Calculated properties

Fe6Co [R-3m], at 1.5 GPa by hybrid DFT (HSE06) → net moment 2.6 μB per atom
Sn5S2Se2Te [R3m] by MACE-MPA-0 (machine-learned potential) → volume 28 Å³ per atom
rhombohedral Ag2 Cl6 Na1 Y1 [R3] by DFT (PBEsol) → lowest optical phonon at the zone centre (negative if imaginary) 41.14 cm⁻¹, mean electronic relative permittivity 3.612, long-wavelength refractive index (mean over directions) 1.901, birefringence (extraordinary less ordinary index) -0.005
La8AsP3Sb4 [I4/mmm] by DFT (PBEsol) (remark: without LO-TO splitting) → top optical phonon 206 cm⁻¹
trigonal S4 Te2 V1 W2 [P3m1] by r2SCAN+D3(BJ) → density of states within about 0.2 eV of the Fermi level 0.169 states/eV per atom, spin polarisation near the Fermi level -77.38 %, largest spin moment on one atom 0.813 μB
melilite-type Sr2MnGe2OS6, FM ordering by HISS → calculated band gap 3.7 eV [experimental value: Sr2MnGe2OS6 (tetragonal, P-421m): band gap = 3.2 eV]
MoWCoNi2Si4 [C2] by PET-MAD-S 1.6 (machine-learned potential) → volume 14 Å³ per atom
tetragonal zinc aluminum telluride (ZnAl2Te4) [P-42m] by PET-OMAD-S (machine-learned potential) → elastic constant C44 26.53 GPa, Poisson's ratio (Hill average) 0.260, longitudinal speed of sound in a polycrystal 3.550 km/s, transverse speed of sound in a polycrystal 2.021 km/s, elastic Debye temperature 215.8 K
tetragonal Cu1 Mo3 V4 [P4/mmm] by DFT (PBEsol) → volume 14 Å³ per atom
trigonal O6 Ta1 Ti2 [P312] by DFT (r2SCAN) → net moment 0.1 μB per atom
monoclinic Cl1 P1 Se1 [P2_1/m] by rev-vdW-DF2 → calculated band gap 0.5 eV
rhombohedral Bi1 La1 Mg2 O6 [R3], R3 ordering, 62% unlike pairs by MACE-MPA-0 (machine-learned potential) → volume 13 Å³ per atom
tetragonal Ni3 Ti5 [P4/mmm], (001) biaxial strain, ε = -1.2% by DFT (PBEsol) → volume 14 Å³ per atom
orthorhombic Mg1 O1 S1 [Imm2] by MACE-MPA-0 (machine-learned potential) → energy of formation -1.4 eV per atom
rhombohedral S8 Ti1 Zr3 [R-3m], pressure: 4 GPa by r2SCAN0 → calculated band gap 1.6 eV
cubic Fe1 Mo1 V6 [Pm-3] by LAK (remark: doubtful: it includes the strain energy of another functional's geometry) → energy of formation 0.1 eV per atom